SiMe3(NHSiMe3) adsorbed on Si0.5Ge0.5(100)-(2×1), with one Cl on each dimer atom, molecular adsorption, coverage 0.82 nm⁻² by r2SCAN+rVV10 (remark: one random arrangement of the alloy) => shortest nonbonded H···Cl distance between adsorbate H and surface Cl 2.96 Å